First-principles data

formula & symmetry & method & bulk modulus [GPa] \\
\hline
CeRu2Sb2 & I4/mmm & PET-OMat-S (machine-learned potential) & 100 \\
Sc$_{4}$GaC$_{2}$Pb & P$\bar{6}$m2, no. 187 & PET-OMat-S (machine-learned potential) & 84 \\